| Crystal | Space group | System | Functional | Remark | ΔH_f [eV/atom] | measured |
|---|---|---|---|---|---|---|
| W2SSeTe2 | P3m1 | - | vdW-DF | doubtful: it includes the strain energy of another functional's geometry | -0.18 | - |
| monoclinic N6Nb4TiZr | No. 5 | - | rev-vdW-DF2 | doubtful: it includes the strain energy of another functional's geometry | -1.43 | - |
| trigonal BiGaO4 | No. 152 | - | PBE | - | -1.04 | - |
| tetragonal BaHf2O6Sr | No. 123 | - | MACE-MPA-0 (machine-learned potential) | - | -3.52 | - |
| hexagonal InP | No. 194 | - | PBE | - | 0.06 | InP (F-43m): formation enthalpy -88.7 kJ/mol (298 K) |
| monoclinic ordered AlP0.375As0.625 | No. 8 | ordered, space group Cm, 50% unlike pairs | PET-MAD-S 1.6 (machine-learned potential) | - | -0.66 | - |
| RbFeTe2 | C2/c | - | PBE | - | -0.49 | - |
| orthorhombic Cd5Pt5Sr2 | No. 38 | - | PBEsol | - | -0.47 | - |
| monoclinic AsIn4PSb2 | No. 8 | - | PET-OMAD-S (machine-learned potential) | - | -0.12 | - |
| hexagonal Al4N3P | No. 187 | - | PBEsol+D3 | doubtful: it includes the strain energy of another functional's geometry | -0.16 | - |
| hexagonal OSr | No. 194 | input structure in space group P63/mmc | MACE-MPA-0 (machine-learned potential) | - | -2.79 | OSr (NaCl type, Fm-3m): formation enthalpy -592 kJ/mol (298 K) |
| ScY2AlN4 | P-42m | - | LDA | - | -1.63 | - |
| tetragonal O6SnSr2Ti | No. 87 | - | r2SCAN | doubtful: it includes the strain energy of another functional's geometry | -2.95 | - |
| VCo2NiSi2 | Pmn21 | - | RPBE | doubtful: it includes the strain energy of another functional's geometry | -0.42 | - |
| hexagonal CrI2P2W | No. 187 | - | PET-OMat-S (machine-learned potential) | doubtful: it includes the strain energy of another functional's geometry | 0.39 | - |
| double perovskite Ca2CoO6Re | - | - | PBE+U | - | -2.52 | - |
| monoclinic AlGaLu2O6 | No. 8 | - | MACE-MPA-0 (machine-learned potential) | - | -3.21 | - |
| tetragonal GeO8SiZr2 | No. 82 | - | PBEsol | - | -2.94 | - |
| orthorhombic Ge3Si2Sn | No. 21 | - | PBEsol | - | 0.06 | - |
| monoclinic Co2GeHfSi4 | No. 6 | - | r2SCAN | doubtful: it includes the strain energy of another functional's geometry | -0.20 | - |
| rhombohedral NbNiSi4 | No. 166 | - | r2SCAN | doubtful: it includes the strain energy of another functional's geometry | -0.26 | - |
| orthorhombic BiMn2O6V | No. 63 | - | PBE+U | - | -2.12 | - |
| Hf3ZrCN3 | Pmm2 | - | LAK | doubtful: it includes the strain energy of another functional's geometry | -1.66 | - |
| tetragonal O5RuW | No. 107 | - | LDA | doubtful: it includes the strain energy of another functional's geometry | -1.65 | - |